## the transition state of the gas-phase silylation Cu(acac)2 + SiH4 → Cu(SiH3)(acac) + Hacac, doublet path; Hacac: acetylacetone (enol), acac: acetylacetonate
ωB97X-D3(BJ) results
magnitude of the imaginary frequency: 1397 cm-1
Cu-H distance (additional bond between the two reactants): 1.82 Å
Cu-H Mayer bond order (additional bond between the two reactants): 0.21
total Hirshfeld charge on the first reactant's atoms: 0.08 e
net spin population on the first reactant's atoms: 0.83

## amorphous Si₃N₄ surface with 4.3 NH₂ nm⁻² and 4.3 NH nm⁻², (1,3-cyclohexadiene)(p-cymene)ruthenium adsorbed, in-plane cell area 1.16 nm²
optB88-vdW//r2SCAN+rVV10 results
remark: not checked against measurements; one patch of a glass that a learned potential made; the slab has a lower form
molecular adsorption energy (negative if bound): -1.21 eV

## clean GaAs(001)(2×4)-β2, reaction Ga(CH3)3(g) → Ga(CH3)2* + CH3* (dissociative adsorption) at the two atoms of one dimer (bare As and bare As), at a top dimer, A_cell = 2.55 nm²
RPBE//r2SCAN+rVV10 results
remark: not checked against measurements
adsorption energy before reaction (negative if bound): 0.20 eV
reaction energy (from the separated reactants to the product): -0.17 eV

## wurtzite gallium nitride, Sn interstitial defect, minimum-energy geometry along the jump path
DFT (PBEsol) results
remark: a rival form or path lies close; not checked against measurements
lowest principal value of the elastic dipole (positive if it expands the crystal) (charge +2, Fermi level at the valence band top): 29.5 eV
middle principal value of the elastic dipole (positive if it expands the crystal) (charge +2, Fermi level at the valence band top): 31.3 eV
highest principal value of the elastic dipole (positive if it expands the crystal) (charge +2, Fermi level at the valence band top): 36.2 eV

## amorphous InGaZnO₄ (a-InGaZnO₄), O atom (neighbours Zn at 1.87 Å (which has 4 O), Zn at 2.01 Å (4 O), Zn at 2.07 Å (6 O), In at 2.14 Å (6 O); 2.59 Å from the defect) at interstitial H (charge 0; as H on metal; nearest metals Zn at 1.9 Å, In at 2.7 Å, Ga at 2.9 Å, Ga at 3.2 Å and In at 3.2 Å)
r2SCAN meta-GGA results
remark: a learned potential made the glass; the structure isn't a minimum in HSE06; this form is never the stable one in HSE06
net s spin on the atom (in its PAW sphere): 0.002 electrons
net p spin on the atom (in its PAW sphere): 0.044 electrons

## single tantalum adatom on suspended monolayer PtSe₂ (1T polytype) without defects, at the first-order saddle point of the penetration path
r2SCAN+rVV10 results
deformation energy of the sheet: 5.40 eV

## HZO (Pc), Co dopant on a Hf site, total magnetization (μB): 2 for q = +1, 3 for q = 0, metastable minimum for q = 0
HISS results
remark: the same atoms are lower as another defect; a lower electronic state was found; the host also self-traps holes; from an extrapolated curve; such barriers missed their lab check, and real ones can be far lower
classical capture barrier from the configuration-coordinate curves (hole capture at charge 0): 0.00 eV

## Ca,W co-doped antipolar orthorhombic Pbca Hf₀.₅Zr₀.₅O₂ with 6.25% Ca and 6.25% W on the cation sites, zero external stress, random alloy modelled by one Hf₁₄Zr₁₄Ca₂W₂O₆₄ SQS
r2SCAN+rVV10 results
effective coordination number of W: 6.6
mean bond length of W: 1.982 Å
effective coordination number of O: 3.3
mean bond length of O: 2.124 Å